Calculated properties

Calculations on Al3Ru2 (space group I4/mmm) with r2SCAN+rVV10//rev-vdW-DF2 yield a heat of formation of -0.76 eV per atom.